[DFT-HSE06] ZnBe5N4 (#164): theoretical bandgap = 1.9 eV
[DFT-HSE06] NiVO3 (#12): theoretical bandgap = 3.6 eV
[DFT-HSE06] CsBrF (#139): theoretical bandgap = 3.9 eV
[r2SCAN+rVV10] GeWO3 (C2/m): theoretical bandgap = 0.0 eV
[DFT-HSE06] CaAuI (#129): theoretical bandgap = 0.0 eV
[DFT-r2SCAN] Pd6GeSi2 (#189): theoretical bandgap = 0.0 eV
[r2SCAN+rVV10] Cs2PtPo2 (#36), NSP calculation: theoretical bandgap = 0.9 eV
[DD-r2SCANH with spin-orbit coupling] Ba2Be2HfO6 (#21): theoretical bandgap = 6.8 eV
[DFT-r2SCAN] GdTiNbN4 (#36): theoretical bandgap = 0.0 eV
[DD-r2SCANH with spin-orbit coupling] RbLiBeF4 (#143): theoretical bandgap = 13.2 eV
[DFT-HSE06] TlLuYF7 (#63): theoretical bandgap = 6.6 eV
[DFT-r2SCAN] Cr2CCl2 (R-3m): theoretical bandgap = 1.4 eV
[DFT-HSE06] MgWTe2Cl2 (#156): theoretical bandgap = 1.4 eV
[r2SCAN+U] nickel silicate hydroxide (Ni3Si2O5(OH)4) (#157): theoretical bandgap = 3.4 eV
[DFT-HSE06] potassium nitrite (KNO2) (#8): theoretical bandgap = 4.6 eV
[r2SCAN+rVV10] Ag2PbSe3 (#36): theoretical bandgap = 0.0 eV